| compound | space group | method | lowest zone-centre optic mode frequency (negative when imaginary) [cm^-1] | mean electronic dielectric constant ε∞ | isotropically averaged refractive index n(λ → ∞) | optical anisotropy Δn (ne − no) |
|---|---|---|---|---|---|---|
| SrMg3S4 (strontium magnesium sulfide) | P4/mmm, #123 | GGA-PBEsol | 69.45 | 5.569 | 2.360 | -0.029 |